{"formula": "AuCuI2", "sg": "P3m1, trigonal", "xc": "PET-OMat-S+D3(BJ) (machine-learned potential)", "formation energy from the elements [eV atom⁻¹]": -0.16}
{"formula": "Ge2Sc2SeTe4", "sg": "Cm, monoclinic", "xc": "GGA-PBEsol", "formation energy from the elements [eV atom⁻¹]": -0.73}
{"formula": "NbW3S4Te4", "sg": "Pm, monoclinic", "xc": "PET-OMat-S (machine-learned potential)", "remark": "doubtful: it includes the strain energy of another functional's geometry", "formation energy from the elements [eV atom⁻¹]": -0.46}
{"formula": "ScAlO3", "sg": "C2/m, monoclinic", "xc": "GGA-PBEsol", "remark": "doubtful: it includes the strain energy of another functional's geometry", "formation energy from the elements [eV atom⁻¹]": -3.27}